DFT results

Within PBEsol on r2SCAN+rVV10 geometries, perovskite-type SrTiO3 in which barium replaces 2 of the strontium atoms and hafnium replaces 2 of the titanium atoms in 8 formula units (one quasi-random cell, stress-free, space group Cc, pseudocubic axes a ≤ b ≤ c) (remark: this method missed its lab check) is found to have an optical permittivity along a of 5.59, an optical permittivity along b of 5.59 and an optical permittivity along c of 5.34.

rutile TiO2 with 2 Ti replaced by Al and 1 oxygen vacancy in a supercell of 8 formula units (lowest arrangement found, (101) film strained 50% of the way to the lattice of MoO2, space group P1) was studied in DFT (PBEsol) (remark: not checked against measurements; the film keeps a shear from its dopants' order), where its strain imposed on the film's plane through the basal lattice constant (positive if tensile) equals 3.27 % and its strain imposed on the film's plane through lattice constant c (positive if tensile) equals -2.96 %.

Within r2SCAN+rVV10, SiH2(NEt2)2 adsorbed on Si(100)-(2×1), with one NH2 and one H on each dimer, and every NH2 on the same side of the row (coverage 0.42 per nm², intact) is found to have a deformation energy of the surface of 0.02 eV, a deformation energy of the adsorbate of 0.02 eV, an interaction energy of the deformed adsorbate and surface of -0.69 eV and a nonlocal dispersion term of the adsorption energy of -0.48 eV.

the reaction H2O* + O* → 2 OH* on Si/Ti-terminated C54-TiSi2(131) (axes a < b < c) was studied in optB88-vdW//rev-vdW-DF2 (remark: not checked against measurements), where its reaction energy (each species adsorbed separately) equals -0.05 eV.

An O atom (bonded to 2 In, 1 Ga and 1 Zn; to 2 In and 1 Zn without the defect; 2.85 Å from the defect) at interstitial H (charge +1; as a hydroxyl; nearest metals Zn at 2.4 Å, Zn at 2.5 Å, In at 2.5 Å, Ga at 2.7 Å and In at 2.7 Å) in amorphous multicomponent oxide with In, Ga and Zn cations in a mole ratio of 2:1:3 was studied in LAK on r2SCAN geometries (remark: such values missed their lab check; a learned potential made the glass; includes a lasting rearrangement of the glass), where its quadrupole coupling C_Q of ¹⁷O equals -2.17 MHz.

Within RPBE on r2SCAN+rVV10 geometries, free-standing monolayer 1T-PtSe2 with one Pt vacancy and one adsorbed Cd atom (remark: not checked against measurements; may not be converged; a trap on the path costs more to leave; from below, a trap on the path costs more to leave; leaving the opening costs more) is found to have a barrier to pass through the sheet from where it lands (from above) of 0.35 eV and a barrier to pass through the sheet from where it lands (from below) of 0.70 eV.

A Zn atom (neighbours O at 1.89, 1.96, 1.98 and 2.05 Å; nearest metal Ga at 2.98 Å; 2.34 Å from the defect) at interstitial H (charge +1; as a hydroxyl; nearest metals Zn at 2.3 Å, Ga at 2.4 Å, Zn at 2.5 Å, Ga at 2.7 Å and Ga at 3.2 Å) in non-crystalline Ga-Zn oxide of metal composition Ga:Zn = 2:1 was studied in HSE06 on r2SCAN geometries (remark: such values missed their lab check; a learned potential made the glass; includes a lasting rearrangement of the glass; the sign means little, as η is near 1), where its quadrupole coupling C_Q of ⁶⁷Zn equals -24.4 MHz and its field-gradient asymmetry η equals 0.96.

Within r2SCAN meta-GGA, diffusion of the interstitial H along the coincidence interface of tetragonal MoSi2(110) with β-Si3N4(0001) (matched at 3:1 surface cells, rotated by 29.9°, Si3N4 strained by 3.1% and 2.8%) (remark: this method missed its lab check; an idealized interface; some host atoms leave their sites in the lowest form) is found to have a segregation energy from the same defect in bulk MoSi2 (negative if bound) of -1.77 eV.

Within r2SCAN meta-GGA, diffusion of the pair of substitutional F and a vacancy on N sites along the (10-12) twin boundary in WC-type TaN (remark: not checked against measurements) is found to have a segregation energy from the same defect in bulk TaN (negative if bound) of -5.20 eV.

an As dangling bond (backed by two Ga and one As) with added F near the interface of Al2O3 on As-terminated GaAs(001) (1.2 Å into the GaAs from interface 2, the lower As-terminated (001) face of GaAs against Al2O3) was studied in HSE06 hybrid DFT (remark: one site in one model; a lower structure may be missing; the passivant doesn't stay bonded at the defect; the defect moves or rebonds away from this site; its depth differs with its charge; this method missed its lab check), where its transition level above valence band of GaAs (0/-2) equals 0.25 eV.

Within RPBE//r2SCAN+rVV10, the reaction 1/2 H2(g) → H(surface) on rutile SnO2(110), initially clean, with 4.7 adsorbed H per nm² (1.29 nm² cell) (remark: not checked against measurements; a rebuilt layer, which a real surface needn't reach; electrons probably enter the slab's conduction band, so it's sensitive to the cell and method; sensitive to the slab's thickness) is found to have a mean reaction energy (from zero up to this coverage) of -0.76 eV and a mean reaction energy (from 3.1 per nm² up to this coverage) of -0.31 eV.

the gas-phase reaction HfCpCl3 + Si(OH)(OSiH3)3 → Hf(OH)Cl3 + Si(OSiH3)3(cyclo[CHCHCHCHCH]) (second reactant: a molecular model of a lone silanol; surface modeled: silica) was studied in PW6B95-D3(BJ)//ωB97X-D3(BJ) (remark: not checked against measurements; the saddle lies below the separated products; another of the model's groups binds in the highest saddle, which may lie too low), where its activation enthalpy at 298 K (from separated reactants, singlet path) equals 100.2 kJ/mol.

An O atom (bonded to 3 Ta of the surface; one of 3 alike) of reacted O3 (split into 3 × O (on Ta)) on bare Ta(110) (coverage 0.81 per nm²) was studied in RPBE ΔSCF on r2SCAN+rVV10 geometries (remark: other products may be lower), where its core-level O 1s binding energy (from the Fermi level, calibrated to one measured line) equals 530.57 eV.

Within LAK on r2SCAN geometries, an O atom (bonded to 3 Ga; 2.89 Å from the defect) at an O vacancy with one H 2.6 Å away (charge -1; as H on metal; the missing O was bonded to 1 In and 2 Ga; the metals nearest to the vacant site are Ga at 1.4 Å, In at 1.9 Å, Ga at 2.1 Å, Zn at 3.1 Å and Ga at 3.4 Å) in amorphous In-Ga-Zn oxide (In:Ga:Zn = 1:4:1) (remark: such values missed their lab check; a learned potential made the glass; metals trap two of the electrons, and in HSE06 such forms are almost never as stable as charge +1) is found to have a quadrupole coupling C_Q of ¹⁷O of 5.34 MHz.

an N vacancy near the interface of pseudomorphic Al0.5Ga0.5N on GaN(0001) (1.6 Å into the GaN from interface 1, the Ga face, (0001), of GaN against Al0.5Ga0.5N, at a site bonded to 4 Ga) was studied in HSE06 hybrid DFT (remark: one site in one model), where its net spin moment (charge state -1) equals 0.00 μB and its shortest distance across the vacancy, Ga-Ga (charge state -1) equals 2.67 Å.

Within r2SCAN on r2SCAN+rVV10 geometries, a surface Ir atom (bonded to H and 9 Ir; 1.2 Å below the adsorbate-free surface's top heavy atom) beside intact adsorbed SiH2(NMe2)2 on (111) surface of iridium with 25% of its fcc hollows occupied by oxygen in a 2×2 superstructure (coverage 0.98 per nm²) (remark: at best metastable, as a reacted form is lower) is found to have a Bader charge of Ir (ground state) of -0.02 e and a Bader charge of Ir (with the core hole, counting its charge) of -0.18 e.